| crystal | space group | system | method | remark | result |
|---|---|---|---|---|---|
| pristine monoclinic HfO2(001) | - | surface Hf atom (bonded to 5 O, and to 2 Cl of the adsorbate; 0.8 Å below the adsorbate-free surface's top heavy atom) beside intact adsorbed Si2Cl6, at a coverage of 0.95/nm² | r2SCAN ΔSCF on r2SCAN+rVV10 geometries | its lab check passed, but had no case like this; the surface is metastable, as it has a lower form; at best metastable, as a reacted form is lower; less sure for a transition metal in a compound | Hf 4f7/2 relative binding energy (substrate line set to zero) 0.15 eV; initial-state contribution to the Hf 4f7/2 core-level shift relative to the substrate peak 0.14 eV; core-hole screening contribution to the Hf 4f7/2 BE shift relative to the substrate signal 0.01 eV |
| pristine (111) facet of Al | - | ordered monolayer of the thiol C8H18S (R-SH → RS* + ½ H2, R = octyl), surface density 4.84 molecules per nm², 1 in each cell | r2SCAN+rVV10 on rev-vdW-DF2 geometries | not checked against measurements | Φ_bare 4.21 eV |
| solid HfF4 | C2/c | etch reaction HfF4(s) + NH3(g) → HfF3(NH2)(g) + HF(g) | rev-vdW-DF2//r2SCAN+rVV10 | only r2SCAN+rVV10 has a lab check's verdict | ΔE_overall per atom removed 3.12 eV |
| the aqueous cleavage of the Si-N bond of Si(OH)3-NHSiH3 (a cluster model of silicon nitride) by water | - | no further explicit waters, etchant at 1 mol/L, direct path with no adduct | PBE0-D3(BJ)/SMD//B3LYP-D4 | this method missed its lab check; ωB97M-V's Si-N barriers are far below those from measured etch rates | ΔG‡ at 25 °C (maximum rise in G from the reactants or any prior minimum) 128.6 kJ mol⁻¹; log10(k_Eyring/s⁻¹) per bond at 25 °C in pure water -9.7 |
| 4H-SiC | - | pair made of a Mg substitutional on Si and an Al substitutional on Si, 4H polytype, charge 0, spin 3/2, on the hexagonal site of Si and the quasi-cubic site of Si, about Cs symmetry, nucleus: Mg with 4 C at 2.10 to 2.13 Å, part of the defect, 2.1 Å from the atom with the most spin | PBEsol on HSE06 geometries | - | e²qQ/h for ²⁵Mg 1.25 MHz; site spin magnetisation (Voronoi-cell integration) 0.131 electrons |
| bilayer of GaSe-type In2SeTe (Se-In-In-Te from the bottom) on GaSe-type In2SeTe (Te-In-In-Se from the bottom) in AbbA AbbA stacking | - | stacking sequence read from the bottom up, capital letters denote anions | optB86b-vdW | not checked against measurements; sensitive to the choice of valence shells | E − E(AbbA BccB) 113.03 meV per unit cell; distance from the top atomic plane of the lower layer to the bottom atomic plane of the upper layer 3.807 Å |
| amorphous phase of In-Ga-Zn-O with 1:2:1 cation stoichiometry | - | O atom (neighbours Ga at 1.89 Å (which has 4 O), Ga at 1.94 Å (5 O), Ga at 1.95 Å (4 O); 3.29 Å from the defect) at an O vacancy (charge +2; the missing O was bonded to 1 In and 2 Ga; nearest metals Ga at 2.1 Å, Ga at 2.3 Å, In at 3.2 Å, In at 3.4 Å and Ga at 3.5 Å), 1 eV line broadening, absolute energy scale set by the measured peak of ZnO | r2SCAN with a full core hole | not checked against measurements; a learned potential made the glass; the structure isn't a minimum in HSE06; includes a lasting rearrangement of the glass | σ_peak of the O K-edge absorption (single peak) 1.39 Mb |
| the reaction BH2OC(CH3)(CHC(CH3)(O))* → acac* + BH2* on Co(0001) | - | acac: acetylacetonate | rev-vdW-DF2 | this method missed its lab check; a lower, chelated state may have been missed | activation energy (Ea) relative to the adsorbed reactant state 0.86 eV |